DFT results

According to LDA, Nb1 O8 Ta2 W1 (space group P-1, #2) has an electronic DOS in a window of about ±0.4 eV centered on the Fermi energy of 0.425 states/eV per atom.

At the PBE+rVV10L level, a neutral Al vacancy in AgCuAl (space group P3m1) (27-atom cell) (remark: doubtful: the k-mesh, or the interpolation on it, may be too coarse) shows an electronic DOS in a window of about ±0.4 eV centered on the Fermi energy of 0.339 states/eV per atom.

According to PBEsol, Ag substituting for Cu in Cu (space group Fm-3m) (1 in 27) has an electronic DOS in a window of about ±0.4 eV centered on the Fermi energy of 0.284 states/eV per atom.

At the PBEsol level, C3 Sn5 (space group P-43m, #215) shows an electronic DOS in a window of about ±0.4 eV centered on the Fermi energy of 0.268 states/eV per atom.

According to LDA (VWN), a freestanding sheet of S3 Se3 Sn1 Ti2 has an electronic DOS in a window of about ±0.4 eV centered on the Fermi energy of 0.308 states/eV per atom.

At the PW91 level, TiNi4As2 (space group P42/mnm) shows an electronic DOS in a window of about ±0.4 eV centered on the Fermi energy of 0.806 states/eV per atom.

According to LDA, W2MoVS8 (space group P3m1) has an electronic DOS in a window of about ±0.4 eV centered on the Fermi energy of 0.206 states/eV per atom, a spin polarisation in the vicinity of the Fermi level of -4.21 % and a highest spin moment of any atom of 0.165 μB.

At the PBE level, substitutional Hf on the Ti site (site 1 of 3) in Mo1 N2 Ti1 (space group P-6, #174) (16.7% Hf) shows an electronic DOS in a window of about ±0.4 eV centered on the Fermi energy of 0.191 states/eV per atom.

According to TPSS, C2 Nb1 W1 (space group P-6m2, #187) has an electronic DOS in a window of about ±0.4 eV centered on the Fermi energy of 0.340 states/eV per atom.

At the PBEsol level, substitutional Ti on the Nb site (site 1 of 2) in C3 Nb2 Ta3 V1 (space group P3m1, #156) (1 in 8) shows an electronic DOS in a window of about ±0.4 eV centered on the Fermi energy of 0.454 states/eV per atom.

According to r2SCAN, substitutional Pb on the Ge site (site 1 of 3) in ordered Sn0.5Ge0.5 (space group P3m1, #156) (1 in 12) has an electronic DOS in a window of about ±0.4 eV centered on the Fermi energy of 0.130 states/eV per atom.

According to PBEsol, a neutral O monovacancy (next to 2 Ir and 1 W) in Ir1 O5 W1 (space group Amm2, #38) (28-atom cell) has an electronic DOS in a window of about ±0.4 eV centered on the Fermi energy of 0.304 states/eV per atom.